GaCuC4PN3 (R3m) by DFT-LDA (remark: doubtful) → hole eff. mass (directional harmonic avg.) 2.752 mₑ
ordered Sn0.875Ge0.125AsSe (P2), at 4 GPa by HSE06+D3(BJ) → calculated bandgap energy 1.56 eV
WSSe (P-3m1), -2.4% biaxial strain parallel to (0001) by r2SCAN+D3(BJ) → a 3.155 angstrom, c 12.87 angstrom, crystallographic density D_x 8.827 g cm⁻³, ⟨d_NN⟩ 2.434 angstrom, minimum first-shell distance around W 2.395 angstrom, maximum first-shell bond length around tungsten 2.511 angstrom
NiAs-type titanium monosulfide, under uniaxial strain of -1.2% in the [1-100] direction by vdW-DF2 (remark: without LO-TO splitting) → maximum zone-center phonon frequency (no LO-TO splitting) 304 cm⁻¹